Within r2SCAN on HSE06 geometries, magnesium at a substitutional site in α-Ge (at the measured lattice, charge -1, spin 1/2, about Cs symmetry, nucleus: Ge with 4 Ge at 2.45 Å, 3.89 Å from the atom with the most spin) (remark: not fully relaxed; probably depends on the cell's size; sensitive to the k-mesh; the isotropic part lacks core polarization) is found to have an isotropic component of the germanium-73 hyperfine tensor of -3.56 MHz and an anisotropic ⁷³Ge hyperfine coupling constant b (A∥ = a + 2b) of -1.73 MHz. An yttrium atom occupying a germanium lattice site next to the oxygen vacancy in α-quartz GeO2 (charge 0, spin 1/2, about C1 symmetry, nucleus: Ge with 3 O at 1.77 to 1.82 Å, with the most spin) was studied in DD-PBE0 on HSE06 geometries (remark: this charge is never the stable one; the isotropic part lacks core polarization), where its isotropic component of the germanium-73 hyperfine tensor equals -722 MHz and its anisotropic ⁷³Ge hyperfine coupling constant b (A∥ = a + 2b) equals -21.7 MHz.